We ran harmonic transition-state theory on r²SCAN+rVV10//rev-vdW-DF2 on the reaction BHCl* → BCl* + H* on Mo(110) (remark: the same calculation in rev-vdW-DF2 missed its lab check on barriers) and found that its log10 of the forward rate coefficient in s⁻¹ at 200 °C is 11.2, its log10 of the forward rate coefficient in s⁻¹ at 300 °C is 11.5, its log10 of the forward rate coefficient in s⁻¹ at 400 °C is 11.8 and its 300 °C reverse rate constant per site at unit coverages, log10(k/s⁻¹) is 9.8.

We ran B2GP-PLYP-D3(BJ)//ωB97X-D3(BJ) on the gas-phase dissociative electron attachment e⁻ + Me2S2 → CH3SS + CH3⁻ (parent molecule: dimethyl disulfide) (remark: not checked against measurements) and found that its thermodynamic threshold (T = 0 K) is 2.42 eV.

When the reaction 1/2 Cl2(g) → Cl(surface) on initially bare Ir(111), after adsorbing 7.9 Cl per nm² (0.76 nm² cell) is calculated with r²SCAN+rVV10 (remark: this method missed its lab check), the average reaction energy from zero to this coverage is -1.87 eV and the mean energy of reaction for raising the coverage from 5.2 per nm² to this value is -1.69 eV.

We ran DD-RSH-CAM on a W interstitial defect in diamond-cubic Ge (remark: an unsure finite-size correction; a lower state may be missing; this method missed its lab check on levels) and found that its E_ZPL (hole capture, initial charge 0) is 0.42 eV, its relaxation energy for hole capture in charge state 0 is 0.47 eV, its mean phonon energy of the q → q + 1 hole-capture transition with q = 0 is 12 meV, its S (Huang–Rhys, lower bound) for h⁺ capture at q = 0 is 38.0 and its classical barrier height Eb for nonradiative h⁺ capture at q = 0 is 0.00 eV.

When (In, La)-codoped w-AlN with In on 12.5% and La on 12.5% of cation sites (unstressed, disorder represented by a single Al36In6La6N48 quasirandom cell) is calculated with LDA (remark: the same calculation in r2SCAN+rVV10 missed its lab check), the electromechanical coupling coefficient k_t² is 7.5 %.

When the reaction Ru(C6H6)(chd)* + O* → Ru(cyclo[CCHCHCHCHCH])(chd)* + OH* on Ru(10-15) (chd: 1,3-cyclohexadiene) is calculated with r²SCAN+rVV10//rev-vdW-DF2 (remark: this method puts whole depositions too far uphill), the reaction energy E_rxn, non-interacting separate adsorbates is -1.62 eV.

When EtNH2 adsorbed on fluorinated monoclinic HfO2(-111), with 18.3 F per nm² (adsorbed without dissociation, 0.76/nm²) is calculated with HSE06-D3//r²SCAN+rVV10 (remark: not checked against measurements; the surface is metastable, as it has a lower form; a bond of the surface opens), the adsorption energy, negative when adsorption is favourable is -1.72 eV.

We ran PBE0-D3(BJ)//ωB97X-D3(BJ) on the reactant complex of the gas-phase addition Ta((CH3)3CN)(N(CH3)2)3 + CH3OH → Ta((CH3)3CNH)(N(CH3)2)3(CH3O) (spin singlet) (remark: not checked against measurements) and found that its enthalpy minus the summed enthalpies of the isolated reactants, all at 298 K is -29.2 kJ/mol.

When the aqueous conversion of [Sn(C2H8NO)(OH)(H2O)3]²⁺ (roughly square pyramidal, singlet, ligand bound by 1 alcohol OH, protonated at amine N and coordinated alcohol O) to [Sn(C2H7NO)(H2O)3]²⁺ (square pyramidal, singlet, ligand bound by 1 alcohol OH and 1 amine N, protonated at coordinated alcohol O) (balanced by liquid water; ligand, in any protonation state: ethanolamine) is calculated with PBE0-D3(BJ)/SMD//B3LYP-D4 with no outer waters (remark: not checked against measurements), the standard ΔG at 25 °C is -3.3 kJ/mol.

When a Zn atom (bonded to 4 O; 2.16 Å from the defect) at an O vacancy (charge 0; the missing O was bonded to 1 In, 1 Ga and 1 Zn; nearest metals Zn at 2.2 Å, In at 2.2 Å, Ga at 2.6 Å, Zn at 3.2 Å and Zn at 3.3 Å) in amorphous InGaZnO4 of low density (5.53 g/cm³) is calculated with r2SCAN (remark: not checked against measurements; a learned potential made the glass; it may ionize in a larger cell; with the core hole its sign may differ), the initial-state zinc 1s core-electron binding energy minus its mean value in the film without defects is 1.03 eV and the defect-induced initial-state shift in the Zn 1s binding energy of the same atom is 0.75 eV.

When an O atom (in CO2; bonded to C, and to Si of the surface) of reacted CO2 (turned into CH2NO2 (with NH2 from the slab, on Si)) on non-crystalline Si3N4 functionalized with NH2 at 4.3 groups/nm² and NH at 4.3 groups/nm² (adsorbate coverage of 0.86 per nm²) is calculated with HSE06 ΔSCF on r²SCAN+rVV10 geometries (remark: not checked against measurements; one small patch, and a learned potential made the glass; the surface is metastable, as it has a lower form; other products may be lower), the chemical shift ΔEb of the oxygen 1s binding energy relative to oxygen bonded to carbon in CO2 vapour is -4.37 eV.

When NH2 on GaN(0001), top Ga atoms three-quarters OH-terminated and one-quarter H2O-terminated (adsorbed without dissociation, 0.95/nm²) is calculated with r²SCAN+rVV10 (remark: not checked against measurements; the slab has an unscreened polarization field; the surface is metastable, as it has a lower form), the adsorption energy, negative when adsorption is favourable is -0.38 eV.

When an O interstitial defect in beta-MoSi2 is calculated with HSE06 (remark: this charge state isn't settled), the O–Si nearest-neighbour bond length for charge 0 is 1.65 Å and the O–Si nearest-neighbour bond length for charge -2 is 1.71 Å.

We ran r²SCAN+rVV10 on a surface Al atom (bonded to 6 Ni and 4 Al, and to Ga of the adsorbate; 0.1 Å above the adsorbate-free surface's top heavy atom) beside intact adsorbed GaEt3 on bare, unpassivated (110) NiAl (adsorbate coverage of 1.08 per nm²) (remark: at best metastable, as a reacted form is lower) and found that its smallest bond length d(Al–Ni) is 2.50 Å, its max. Al-Ni bond distance is 2.62 Å, its lower end of the Al–Al bond-length range is 2.85 Å, its largest bond length d(Al–Al) is 3.01 Å and its bond length between surface Al and adsorbate Ga is 2.71 Å.

When the etch step (*O)2(*SiF)SiF + F(g) → (*O)(*SiF)SiF2 + *O• (F• breaking the Si-O back bond, from the Si side; O inserted in two of its back bonds) on (2×1) Si(100) with F on every dimer atom, one each (1.18 nm^2 surface supercell) is calculated with HSE06-D3(BJ)//r²SCAN+rVV10 (remark: this method missed its lab check on barriers; a barrierless path may exist; its electronic state is in doubt; semilocal DFT tends to lower or remove radicals' barriers; the saddle covers only a later part of the step), the barrier height measured from the initial state of the reaction path is -0.09 eV, the transition state energy with respect to the separated reactants is -2.64 eV and the overall energy barrier (largest energy rise from any state to any later state) is 0.00 eV.

When interstitial C in zinc-blende SiGe (space group F-43m) (an ordered alloy, charge +1, spin 1/2, about C2v symmetry, nucleus: Ge with 1 C at 1.88 Å and 2 Si at 2.33 Å, 1.88 Å from the atom with the most spin) is calculated with PBEsol on HSE06 geometries (remark: sensitive to the k-mesh), the net spin within the atom's Voronoi cell is 0.004 electrons.

When a complex of Si-site Hf and an O vacancy defect in quartz (O2Si) (space group No. 154) (charge +1, spin 1/2, about C1 symmetry, nucleus: O with 2 Si at 1.60 to 1.62 Å, 3.84 Å from the atom with the most spin) is calculated with HSE06 (remark: this charge is never the stable one), the smallest-magnitude principal value of the ¹⁷O hyperfine tensor is -2.18 MHz, the ¹⁷O HFC principal value Aii (second largest in magnitude) is -2.23 MHz, the largest-magnitude principal value of the ¹⁷O hyperfine tensor is -4.33 MHz and the core spin-polarisation contribution to A_iso(¹⁷O) is 0.46 MHz.

We ran r²SCAN+rVV10 on an N atom (bonded to 2 C and Hf, and to W of the surface; one of 3 alike) of intact adsorbed HfCp(NMe2)3 on bare (110)-oriented tungsten surface (adsorbate coverage of 0.88 per nm²) and found that its smallest bond length d(N–C) is 1.46 Å, its max. N-C bond distance is 1.47 Å, its nitrogen–hafnium bond length is 2.21 Å, its N(adsorbate)-W(surface) bond distance is 2.28 Å and its z coordinate relative to the highest non-hydrogen atom of the slab without adsorbate is 2.4 Å.

We ran LAK + Landauer transport on the fcc Cu(111)/TiN(111)/fcc Cu(111) junction with 7 atomic layers of N-terminated rock-salt TiN (films in order from the bottom, supercell of 13/9/13 surface cells, strained ≤ 1% to match, close-packed rows of each film at 14° then 14° to those of the film below, lower and upper leads as twin variants) (remark: the same calculation in r2SCAN missed its lab check on sharp joins of pure metals; an idealized interface) and found that its ASR (area-specific resistance) is 2.89 fΩ m², its mean electron reflectivity is 76.3 % and its Landauer conductance divided by cross-sectional area is 0.2637 ×10¹⁵ S/m².

We ran HSE06 on r²SCAN geometries on a Zn atom (neighbours O at 1.95, 2.02, 2.06 and 2.08 Å; H at 1.74 Å; nearest metal Ga at 2.79 Å; 1.74 Å from the defect) at interstitial H (charge 0; as H on metal; nearest metals Zn at 1.7 Å, Zn at 1.8 Å, Zn at 2.1 Å, Ga at 3.3 Å and Ga at 3.5 Å) in amorphous Ga-Zn oxide (Ga:Zn = 2:1) (remark: a learned potential made the glass; this form is never the stable one in HSE06) and found that its Ns↑ − Ns↓ in the atom's PAW sphere is -0.018 electrons, its p component of the local spin magnetization in the PAW sphere is -0.006 electrons and its spin-up minus spin-down d occupation in the atom's PAW sphere is 0.074 electrons.

We ran ωB97M-V//ωB97X-D3(BJ) on the dissociative (e,2e) reaction of gas-phase RuOBr leading to neutral RuO and the Br⁺ ion (remark: not checked against measurements; a ground state's spin is unsure) and found that its thermodynamic threshold (T = 0 K) is 14.76 eV.

We ran r2SCAN on the bcc W(110) / D023 Al3Zr(114) junction (bottom-up sequence, lattice matching 16:2 (surface cells), largest strain 1.6%, in-plane rotation of close-packed rows 15° per successive crystal) (remark: an idealized interface) and found that its interface plane spacing, W (lower) / Al3Zr (upper) is 2.22 Å, its shortest W-Al distance between the lower W and the upper Al3Zr is 2.57 Å and its shortest W-Zr distance between the lower W and the upper Al3Zr is 2.86 Å.

We ran ωB97M-V//ωB97X-D3(BJ) on the gas-phase dissociation ClO3F → ClO3 + F (remark: not checked against measurements) and found that its bond dissociation energy D_0 is 2.74 eV.

When 1,3-CHD/Rh(211) (1.78 nm² cell, chd: 1,3-cyclohexadiene) is calculated with rev-vdW-DF2 (remark: not checked against measurements; lies above a mixture of thinner and denser layers in rev-vdW-DF2), the average adsorption energy per adsorbate at a coverage of 2.8 nm⁻² (negative if bound) is -2.22 eV.